CdZn3S4 (space group P-43m) was studied in MACE-MPA-0 (machine-learned potential), where its atomic volume equals 22 Å3/atom. ordered Sn0.25Si0.75O2 (space group C2) was studied in PET-OMat-S (machine-learned potential), where its atomic volume equals 16 Å3/atom. W3Mo5N8 (space group Cm) (+1% biaxial strain in the (001) plane) was studied in PBEsol, where its maximum first-shell bond length around tungsten equals 2.222 Å and its εzz (z normal to the (001) plane) equals -0.715 %. Within optB88-vdW, Zn4TeSe3 (space group R3m) is found to have an atomic volume of 25 Å3/atom.